First-principles data

| Compound | Space group | Method | ρ [g cm⁻³] | Energy relative to the most stable decomposition products [meV/atom] | Crystal binding energy relative to isolated atoms [eV/atom] |
|---|---|---|---|---|---|
| BaZr(BO3)2 | P21/m | r2SCAN | 4.73 | 44 | 6.85 |